hexagonal Zn(0001) contact on rhombohedral Sr3P2O8(0001)
functional: r2SCAN+rVV10 with HSE06 band edges
remark: this method failed a lab check: a barrier's change between two metals on one substrate
electron barrier height: 4.19 eV
hole barrier height: 3.34 eV

Fm-3m NaBr(100) on Fm-3m GeTe(100), fit 2
functional: r2SCAN+rVV10
work of separation per unit area: 0.244 J m-2
shortest nearest-neighbour distance across the interface: 3.43 Å
potential step due to the interface dipole: -0.0797 eV

hexagonal LiPd(10-11) grown on tetragonal BAsO4(100)
functional: r2SCAN+rVV10
remark: this method failed a lab check: work of separation
work of separation per unit area: 1.92 J m-2

I4/mmm In(101) on P3121 IrGe4(10-11)
functional: r2SCAN+rVV10
work of separation per unit area: 1.45 J m-2
shortest nearest-neighbour distance across the interface: 2.82 Å
Φ(In) − Φ(IrGe4): -0.677 eV

Fm-3m Fe3Si(111) on Cmc21 Rb2Se3(110)
functional: r2SCAN+rVV10 with HSE06 band edges
remark: this method failed a lab check: a barrier's change between two metals on one substrate
electron barrier height: 1.25 eV
hole barrier height: 0.299 eV

SiC(110) [F-43m] grown on cubic Bi4Si3O12(110)
functional: r2SCAN+rVV10
work of separation per unit area: 1.95 J m-2
shortest nearest-neighbour distance across the interface: 1.65 Å
potential step due to the interface dipole: 0.946 eV

Mn3Sr on amorphous HfO2
functional: DFT (r2SCAN)
remark: a learned potential made the glass; this method failed a lab check: effective work function on HfO₂
effective metal work function: 3.24 eV

rhombohedral Zr3O(0001) grown on CsCl-type LiTl(111)
functional: r2SCAN+rVV10
work of separation per unit area: 2.31 J m-2
shortest nearest-neighbour distance across the interface: 2.94 Å
Φ(Zr3O) − Φ(LiTl): 0.547 eV

PbTiO3/Sr0.5Pb0.5TiO3 heterostructure, pseudomorphic on SrTiO3(001)
functional: a dielectric-dependent hybrid + spin-orbit coupling
remark: this method failed a lab check: barrier for electrons
conduction band discontinuity ΔE_c (positive if higher in Sr0.5Pb0.5TiO3): 0.0739 eV

orthorhombic Rb2PtS2(001) grown on tetragonal CuGaS2(110)
functional: r2SCAN+rVV10
work of separation per unit area: 0.345 J m-2
shortest nearest-neighbour distance across the interface: 3.23 Å
potential step due to the interface dipole: -2.22 eV

fcc Al(110) grown on perovskite YScO3(001)
functional: r2SCAN+rVV10
remark: this method failed a lab check: work of separation
work of separation per unit area: 1.82 J m-2

SnS on MoSi2N4
functional: r2SCAN+rVV10 with HSE06 band edges
remark: this method failed a lab check: barrier for holes
valence band discontinuity ΔE_v (positive if higher in MoSi2N4): -0.985 eV

vertical CaI2/ZrS2 heterostructure of monolayers
functional: r2SCAN+rVV10 with HSE06 band edges
conduction band discontinuity ΔE_c (positive if higher in CaI2): 2.60 eV

cubic SrZrO3(110) grown on orthorhombic MgTe2O5(110), fit 2
functional: r2SCAN+rVV10
work of separation per unit area: 1.49 J m-2
shortest nearest-neighbour distance across the interface: 1.88 Å
potential step due to the interface dipole: -0.602 eV

cubic CaS(100)/tetragonal Si3Ge(110) [diamond structure (100)] heterojunction
functional: r2SCAN+rVV10 with HSE06 band edges
valence band discontinuity ΔE_v (positive if higher in CaS): -2.31 eV
conduction band discontinuity ΔE_c (positive if higher in CaS): 0.261 eV

cubic C(110) grown on trigonal GeO2(10-11)
functional: r2SCAN+rVV10
shortest nearest-neighbour distance across the interface: 1.35 Å

orthorhombic Ag3PS4(110)/orthorhombic TiP2S6(110) heterojunction
functional: r2SCAN+rVV10 with HSE06 band edges
valence band discontinuity ΔE_v (positive if higher in Ag3PS4): 1.09 eV
conduction band discontinuity ΔE_c (positive if higher in Ag3PS4): 1.06 eV

tetragonal Si3Ge(112) [diamond structure (110)] grown on rhombohedral KLuS2(10-14)
functional: r2SCAN+rVV10
work of separation per unit area: 0.699 J m-2
shortest nearest-neighbour distance across the interface: 2.28 Å
potential step due to the interface dipole: 1.64 eV

La2AlSb4 (space group P-4m2)
functional: r2SCAN+rVV10
formation enthalpy: -0.92 eV atom⁻¹

β′-TaRu(110) grown on hexagonal InN(10-10)
functional: r2SCAN+rVV10
shortest nearest-neighbour distance across the interface: 1.93 Å
potential step due to the interface dipole: 0.277 eV

InP/In0.5625Al0.1875Ga0.25As on InP(001)
functional: HSE06 + spin-orbit coupling
conduction band discontinuity ΔE_c (positive if higher in In0.5625Al0.1875Ga0.25As): -0.151 eV
valence band discontinuity ΔE_v (positive if higher in InP): -0.351 eV
calculated band gap of InP: 1.38 eV
calculated band gap of In0.5625Al0.1875Ga0.25As: 0.882 eV

HfN(100)–ML WSe2 interface
functional: r2SCAN+rVV10
rigid work of separation: 1.13 J m-2
interlayer distance: 2.95 Å
contact work function: 2.28 eV
vacuum level change (sheet-covered minus bare surface): 1.76 eV

SrMoO4(001) (scheelite type)–Cr(110) interface
functional: r2SCAN+rVV10
interfacial distance: 1.39 Å

F-43m ZnS(110) on R-3c TeO3(01-12)
functional: r2SCAN+rVV10
work of separation per unit area: 1.18 J m-2
shortest nearest-neighbour distance across the interface: 1.90 Å
potential step due to the interface dipole: -2.34 eV